1. silylated a-SiO₂ (OSiMe3: 2.1 nm⁻², OH: 2.1 nm⁻²), etch step (*O)3Si(OH) + HF(g) + H2O(g) → (*O)2SiF(OH) + *OH + H2O(g) (HF breaking the Si-O back bond, with H2O as the proton's relay), Si site, reactant r(Si-O) = 1.60, 1.61, 1.62, 1.65 Å, rupture of the 1.61 Å bond, A_cell = 1.45 nm²: RPBE//r2SCAN+rVV10 (remark: not checked against measurements; a better way to the gas may need less; one patch of a glass that a learned potential made; one site of one small amorphous model; the product is barely a minimum) desorption energy E_des of the volatile product 0.13 eV